{"compound": "Al adatom on a free-standing 1H-MoTe₂ monolayer with a V_Te2 column vacancy (top and bottom Te of the same column missing)", "system": "relaxed adsorption geometry", "method": "r²SCAN+rVV10", "remark": "this method missed its lab check", "out-of-plane distance from the centre plane of the sheet [Å]": 2.01}
{"compound": "gaseous NbO(OH)⁻", "system": "quartet, anion of: hydroxooxoniobium", "method": "PBE0-D3(BJ)//ωB97X-D3(BJ)", "remark": "the doublet is spin-contaminated, so the true gap may differ much; a ground state's spin is unsure", "ΔE_el(quartet → doublet) [eV]": 0.21}
{"compound": "amorphous SiO2 with 4.1 OH per nm²", "system": "reaction [CH2O3S]H* + RuO4 → [CH2O3S]ORuO2(OH)* at a full inhibitor layer of methanesulfonic acid (bound by MeSO3H + OH* → CH3SO3* + H2O; 3.4 per nm²), less one molecule per cell,, 1.45 nm² cell, gas at 10 Pa", "method": "transition-state theory on rev-vdW-DF2//r²SCAN+rVV10", "remark": "not checked against measurements; an unconfirmed saddle; one patch of a glass that a learned potential made; the slab has a lower form; with estimated vibrations", "log10(r_net / s⁻¹) per site at 150 °C, competing reactions neglected": -11.3, "log10(r_net / s⁻¹) per site at 250 °C, competing reactions neglected": -9.2, "log10(r_net / s⁻¹) per site at 350 °C, competing reactions neglected": -8.6}
{"compound": "amorphous indium gallium zinc oxide with an atomic ratio of In:Ga:Zn = 2:1:2", "system": "In atom (bonded to 6 O at 2.07 to 2.56 Å), no defects, quench #1", "method": "r²SCAN with semicore states", "remark": "such values missed their lab check, which had only other elements; a learned potential made the glass", "C_Q (e²qQ/h) of ¹¹⁵In [MHz]": -250}
{"compound": "low-density amorphous InGaZnO₄ (5.24 g/cm³)", "system": "Ga atom (bonded to 4 O at 1.84 to 1.89 Å), no defects, quench #1", "method": "r2SCAN", "remark": "such values missed their lab check; a learned potential made the glass", "C_Q (e²qQ/h) of ⁷¹Ga [MHz]": 12.5, "quadrupole asymmetry parameter η": 0.63}
{"compound": "dissociation of adsorbed Ru(CH₂C(CH)CH₂)(CO)₃ into adsorbed Ru(CO)₃ and adsorbed CH₂C(CH)CH₂ on Ru(101̄1)", "method": "harmonic transition-state theory on optB88-vdW//rev-vdW-DF2", "remark": "the same calculation in rev-vdW-DF2 missed its lab check on barriers; a ligand is bound by another atom than usual; only an estimate, as no saddle converged", "log10 of the backward rate constant in site⁻¹ s⁻¹ at 300 °C and unit coverages": 8.9}
{"compound": "reaction Ru(chd)* → Ru* + chd* on Ru/Si-terminated CsCl-type RuSi(110)", "system": "chd: 1,3-cyclohexadiene", "method": "r²SCAN+rVV10//rev-vdW-DF2", "remark": "this method puts whole depositions too far uphill", "reaction energy at infinite separation of the adsorbed species [eV]": 0.96}
{"compound": "bare NiO(100)", "system": "ligand transfer O* + Hhfac → O-H* + hfac*, which hands hfac to a top Ni atom (originally bonded to 5 O), 1.38 nm² cell", "method": "r²SCAN+rVV10", "product-state length of the new O-Ni bond [Å]": 2.21, "product-state length of the new H-O bond [Å]": 0.98}
{"compound": "bare TiC(100)", "system": "reaction MoCl5 → MoCl4* + Cl*, 1.21 nm² cell", "method": "r²SCAN+rVV10", "Bader charge on the reacting Mo atom in the transition state [e]": 1.80, "Bader charge on the reacting Cl atom in the transition state [e]": -0.63}
{"compound": "amorphous ternary oxide containing indium and zinc in a mole ratio of 1 to 3", "system": "O atom (bonded to 1 In and 3 Zn; 3.01 Å from the defect) at an O vacancy holding one H (charge +1; as H on metal; the missing O was bonded to 1 In and 3 Zn; nearest metals Zn at 1.7 Å, In at 2.1 Å, Zn at 2.2 Å, Zn at 2.5 Å and Zn at 3.1 Å)", "method": "LAK on r²SCAN geometries", "remark": "such values missed their lab check; a learned potential made the glass", "¹⁷O QCC (C_Q) [MHz]": -1.85}
{"compound": "3C-SiC (F-43m) with B on 3.7% of the Si sites (1.8×10²¹ cm⁻³)", "system": "periodic array of neutral dopants, at the undoped r2SCAN lattice, no spin-orbit coupling", "method": "TASK on r²SCAN geometries", "remark": "not checked against measurements", "ratio of free-hole concentration to dopant concentration": 1}
{"compound": "SnO₂ (P42/mnm) doped on the Sn site at an atomic ratio Ce/(Ce+Sn) of 6.25% (1.7×10²¹ cm⁻³)", "system": "periodic charge-neutral doping, pristine r2SCAN lattice constants, SOC not included", "method": "r2SCAN", "remark": "not checked against measurements", "relative conduction band velocity at E_F assuming one electron per dopant (doped over undoped, with the dopant-array band-folding correction)": 0.93, "Bloch spectral weight of the unfolded CB where E_F would lie if each dopant donated one electron [%]": 73, "site-projected CB weight on Ce (at the filling level for 1 electron/dopant) [%]": 8.9, "replaced-atom character of the undoped conduction band at the energy corresponding to a filling of one electron per dopant [%]": 3.2}